DFT results

Q: What does vdW-DF3-opt2 give for the (11-20) surface of HfCu2 [P6/mmm] (8.4 Å film) (remark: doubtful)?
A: The density of states within about 0.2 eV of the Fermi energy is 0.822 states/eV per atom.

Task: estimate the rev-vdW-DF2 result for rocksalt tantalum(IV) carbide [Fm-3m].
Answer: density of states within about 0.4 eV of the Fermi energy 0.310 states/eV per atom